Within r2SCAN+rVV10, a neutral Ti-on-Cr antisite (TiCr) in Ti4CrCN4 [R-3m] (40-site supercell, all Δμ = 0 relative to the elemental phases) is found to have a defect formation energy of -2.1 eV. Within mBEEF, a neutral native Cl interstitial (Cl(i)) in manganese tetrachloride [P2/c] (supercell size: 30 atoms, chemical potential limit: Cl-rich) (remark: doubtful: it includes the strain energy of another functional's geometry) is found to have a defect formation energy of 1.2 eV. Within GGA-PBEsol, a neutral Ca-on-Mn antisite (CaMn) in BaCaMn2O5 [P4/mmm] (36-site supercell, all Δμ = 0 relative to the elemental phases) (remark: not the ground state) is found to have a defect formation energy of -1.9 eV. A neutral Y-on-Al antisite (YAl) (site 2 of 2) in Y5ScAl4 [P4/mmm] (40-site supercell, all Δμ = 0 relative to the elemental phases) was studied in GGA-PBEsol, where its defect formation energy equals 1.3 eV. A neutral Mn-on-Nb antisite (MnNb) in Nb2Mn3Ir [P63/mmc] (36-site supercell, all Δμ = 0 relative to the elemental phases) was studied in MACE-MPA-0+D3(BJ) (machine-learned potential), where its defect formation energy equals 1.0 eV. A neutral Sb-on-As antisite (SbAs) (site 3 of 3) in Al6As5Sb [R3] (48-site supercell, all Δμ = 0 relative to the elemental phases) was studied in DFT-LDA (remark: doubtful: it includes the strain energy of another functional's geometry), where its defect formation energy equals 0.7 eV. Within r²SCAN, a neutral Sr vacancy in SrAg2SeTe [P3m1] (30-atom cell, from the pure elements) is found to have a defect formation energy of 5.1 eV. A neutral Sn-on-Ca antisite (SnCa) in Ca2MgPt4Sn3 [P-4m2] (30-site supercell, all Δμ = 0 relative to the elemental phases) was studied in SevenNet-0 (machine-learned potential), where its defect formation energy equals 1.9 eV. The neutral Zn vacancy (VZn) in Y3PdZn3Si2 [P31m] (27-site supercell, all Δμ = 0 relative to the elemental phases) was studied in PET-OMAD-S (machine-learned potential), where its defect formation energy equals 1.7 eV. Within AM05, a neutral native Sn interstitial (Sn(i)) in CaLaInSn [F-43m] (32-site supercell, all Δμ = 0 relative to the elemental phases) (remark: doubtful: it includes the strain energy of another functional's geometry) is found to have a defect formation energy of 0.7 eV. Within PET-OMAD-S (machine-learned potential), a neutral Ta vacancy (next to 1 Nb, 8 Ru, 4 Ta and 1 Ti) in TiTa2Nb3Ru6 [I4mm] (24-atom cell, from the pure elements) is found to have a defect formation energy of 1.8 eV. Within GGA-PBEsol, a neutral O interstitial in Cs2LuAgBr6 [Fm-3m] (30-atom cell, from the pure elements) is found to have a defect formation energy of 0.1 eV. The neutral W vacancy (VW) (next to 7 Nb and 1 W) in Nb13W3 [Amm2] (supercell size: 32 atoms, chemical potential limit: Nb-rich) was studied in r2SCAN+SOC (remark: doubtful: it includes the strain energy of another functional's geometry), where its defect formation energy equals 2.8 eV. A neutral Sb-on-Sn antisite (SbSn) (next to 11 Ag and 1 Cu) in Ag11CuSn3Sb [Pmm2] (32-site supercell, all Δμ = 0 relative to the elemental phases) was studied in DFT-LDA (remark: doubtful: it includes the strain energy of another functional's geometry), where its defect formation energy equals 0.2 eV. The neutral P vacancy (VP) (site 2 of 2) in Al6P2As3Sb [Pmm2] (24-site supercell, all Δμ = 0 relative to the elemental phases) was studied in GGA-PBEsol, where its defect formation energy equals 3.9 eV. Within GGA-PBEsol, the neutral N vacancy (VN) (next to 5 Mo and 1 Ti) in Ti5Mo3N4 [Pmm2] (24-site supercell, all Δμ = 0 relative to the elemental phases) is found to have a defect formation energy of 2.2 eV.